Simulation summary

Task: estimate the r2SCAN result for Al2CoSi2 in #12.
Answer: Co 3d PDOS at E_F (states/eV/Co atom) 0.39, Al 3p PDOS at E_F (states/eV/Al atom) 0.15 and Si 3p PDOS at E_F (states/eV/Si atom) 0.16